Computed values

Q: What does HSE06 hybrid DFT give for Rb2Ge2Si2O7 (P-31m)?
A: The calculated least direct gap is 4.44 eV.

Q: What does r2SCAN meta-GGA give for UBe16C9 (R-3m) (remark: the magnetic order is undecided)?
A: The net moment is 0.00 μB/atom.

Task: estimate the r2SCAN meta-GGA result for Ta$_{2}$Mn$_{3}$OsC (No. 123).
Answer: density 13.08 g/cm³, energy above competing phases 527 meV/atom, cohesive energy 5.72 eV/atom and states at Fermi level 0.46 per eV per atom

Task: estimate the r²SCAN, of the electrons alone, at long wavelengths result for InTeCl (Pm).
Answer: birefringence 0.430 and refractive index 2.331